Calculated properties

r²SCAN+rVV10 gives Bi(IO3)(SeO3) [P21/c] (window: 700 1400) a Raman shift of the strongest line from 700 to 1400 cm⁻¹ of 775 cm^-1, a Raman efficiency of the most intense line between 700 and 1400 cm⁻¹ of 627.3 10⁻⁹ per cm and steradian, a combined scattering efficiency of all Raman peaks from 700 to 1400 cm⁻¹ (longitudinal optical phonons omitted) of 1332.8 10⁻⁹ per cm and steradian, a peak area of the strongest Raman mode in the 700–1400 cm⁻¹ region normalized to the area of the entire spectrum of 19 % and a frequency of the highest optical mode at q = 0 neglecting LO–TO splitting of 832 cm^-1.